DFT results

Compound; Symmetry; Case; Functional; Result
WMo2; P-1; -; r2SCAN; mean density of states in a window of roughly ±0.2 eV centred on E_F 0.514 states/eV per atom
Pb2GeSSe2; #44; lattice parameters set to Pb2SnSSe2 values; PBEsol; minimum optical phonon frequency ω_min at the Γ point (imaginary modes negative) -96.16 cm⁻¹
Ti2NiGa; #123; lattice parameters set to Sc2NiGa values; r2SCAN+rVV10; "mean density of states in a window of roughly ±0.2 eV centred on E_F 0.815 states/eV per atom; mean Fermi velocity ⟨v_F⟩ 2.490 10⁵ m/s; near-E_F spin polarization 14.24 %; maximum local spin moment 0.733 μB"
Li2HfBr2I4; #12; -; PBEsol; "minimum optical phonon frequency ω_min at the Γ point (imaginary modes negative) 14.49 cm⁻¹; average electronic part of the relative permittivity 4.230; polarization-averaged long-wavelength refractive index 2.057"